Simulation summary

We ran HSE06 ΔSCF on r2SCAN+rVV10 geometries on a surface Zn atom (bonded to 2 O and 2 F, and to O of the adsorbate; 1.0 Å below the adsorbate-free surface's top heavy atom) beside intact adsorbed RuO4 on fluorinated wurtzite ZnO(10-10) slab, 11.9 F per nm² (at a coverage of 0.75/nm²) (remark: its lab check passed, but had no case like this; the surface is metastable, as it has a lower form; its calibration, in a metal, may not carry over) and found that its core-level Zn 2p3/2 binding energy (from the vacuum level of the adsorbate-free surface, calibrated to one measured line) is 1028.25 eV.